According to r2SCAN ΔSCF, a defect pair of a S substitutional and a S substitutional in elemental silicon (Si) (charge 0, atom: Si with 1 S at 2.30 Å and 3 Si at 2.33 to 2.35 Å, 2.3 Å from the defect) (remark: such values missed their lab check; one k-point can split like atoms by about 0.3 eV; the frozen core may make Si's shifts 10 to 20% too large) has a Si 2p BE shift due to initial-state effects, relative to the perfect lattice of 0.70 eV.